First-principles data

Formula  Space group  Method  Result
Na$_3$O$_3$N  Amm2  GGA-PBE  ΔE$_f$ -0.97 eV per atom
Mn$_5$Cu$_2$O$_{12}$  P$\bar{1}$  r²SCAN+U  magnetic moment 0.26 μ_B/atom